With DFT (PBEsol), we obtain for the point defect As(S) (site 2 of 3) in trigonal Sn2Hf3S3Se7 (No. 156) (1/9 substitution) a calculated highest occupied to lowest unoccupied eigenvalue gap of 0.000 eV.
Calculations on the point defect Pt(i)^{×} in rhombohedral intermetallic Ba6IrPtAu2 (No. 146) (30-site supercell) with vdW-DF yield an average DOS within approximately ±0.4 eV of the Fermi level of 0.578 states/eV per atom.
Calculations on the point defect Al(i)^{×} in rhombohedral intermetallic TiAgAl3 (No. 160) (35-site supercell) with MS-B86bl yield an average DOS within approximately ±0.4 eV of the Fermi level of 0.446 states/eV per atom.
Calculations on monoclinic strontium magnesium zinc antimonide (Sr4MgZnSb4) (No. 8) with MACE-MPA-0+D3(BJ) (machine-learned potential) (remark: doubtful: it relaxed to a cell whose proportions differ from the given one's by over 8%) yield a V/N of 31.3 Å3/atom.
With HSE12, we obtain for the (110) surface of MgTiZn2 (Fm-3m) (4.5 Å film) a WF of 3.81 eV.
Calculations on monoclinic intermetallic Pd3AuCu2Sn8 (No. 6) with r2SCAN meta-GGA yield an average DOS within approximately ±0.4 eV of the Fermi level of 0.362 states/eV per atom and a mixing energy relative to Pd2CuSn4 and Au2CuSn4 in the R-3m structure of -1.672 meV atom⁻¹.
With r2SCAN+D3(BJ)-ATM, we obtain for a (100) slab of tetragonal silver copper indium sulfide (Ag2CuInS4) (No. 82) (film 11.2 angstroms in thickness) an average DOS within approximately ±0.2 eV of the Fermi level of 0.441 states/eV per atom.
Calculations on tetragonal cesium rubidium palladium hydride (CsRb3Pd2H8) (No. 81) with r2SCAN meta-GGA yield a formation energy of -0.35 eV per atom.
With TM, we obtain for the point defect Mo(Ti) in ilmenite nickel(II) titanate (No. 148) (1/8 substitution) (remark: not the ground state; doubtful: it includes the strain energy of another functional's geometry) a ΔE_sub of 4.04 eV.
With r2SCAN+D3(BJ)-ATM, we obtain for Zr2O (Pnnm) an average DOS within approximately ±0.2 eV of the Fermi level of 0.407 states/eV per atom.
With r2SCAN meta-GGA, we obtain for the point defect V(Mg)^{×} in hexagonal intermetallic MgPt2Ga (No. 194) (32-site supercell) an average outward displacement of the defect's nearest neighbors of -0.023 Å and a largest displacement magnitude among host-lattice atoms of 0.051 Å.
Calculations on tetragonal intermetallic Zr2TiGa2 (No. 127) with SevenNet-0 (machine-learned potential) yield a V/N of 19.2 Å3/atom.